| Crystal | Symmetry | System | Theory | Remark | Result |
|---|---|---|---|---|---|
| monoclinic TiHf2S5Se | Cm, No. 8 | - | rev-vdW-DF2 | doubtful | me* 0.55 m₀ |
| monoclinic LaGdO3 (lanthanum gadolinium oxide) | P2/c, No. 13 | - | DFT-PBEsol | - | lowest q = 0 optical phonon frequency ν_opt (minus sign if imaginary) 53.10 1/cm |
| orthorhombic La2InTe (lanthanum indium telluride) | Cmcm, No. 63 | - | DFT-PBEsol | - | formation enthalpy -1.05 eV/atom |
| Sc3Ga3WO12 | R3 | - | DFT-PBEsol | doubtful | harmonic mean of the directional hole effective masses 2.707 m₀ |
| rhombohedral CdTl4P4Se | R3m, No. 160 | - | PET-MAD-S 1.6 (machine-learned potential) | without LO-TO splitting | highest phonon wavenumber at q = 0 (without LO–TO splitting) 304 1/cm |
| rhombohedral Sc-Ni-In compound Sc4Ni3In | R-3m, No. 166 | - | PET-OMat-S (machine-learned potential) | - | C44 28.24 GPa; Hill-averaged Poisson ratio 0.350; polycrystalline longitudinal elastic wave velocity vl 4.938 km s⁻¹; transverse acoustic velocity vT in polycrystalline form 2.374 km s⁻¹; θD from the mean sound velocity 305.9 K |
| orthorhombic LaSc3O6 (lanthanum scandium oxide) | Imm2, No. 44 | -1% isotropic strain within the (010) plane | DFT-r2SCAN | - | largest O–ligand distance in the first coordination shell 2.226 Å; lattice strain Δd/d0 of the (010) planes 0.929 % |
| tetragonal BaSr2MgP2O | I4mm, No. 107 | - | DFT-PBEsol | - | computed Eg (direct) 1.381 eV |